Computed values

formula; space group; system; method; remark; M_tot per cell [Bohr magnetons]; highest spin moment of any atom [Bohr magnetons]
wurtzite-derived BeSiN2; -; Mg_Si, 1 out of 16; r²SCAN; -; 2; 0.413
molybdenum bismuth fluoride MoBiF6; R-3; Sb_Bi, 1 out of 4; mBEEF; -; 12; 2.619
InAl7P4As4; Pm; neutral P vacancy (site 4 of 4), 32-atom cell; r²SCAN; doubtful; 0.333; 0.043
manganese zinc oxide MnZn2O3; Cc; Se_O (site 1 of 3), 1 out of 18; WC; -; 0.074; 4.374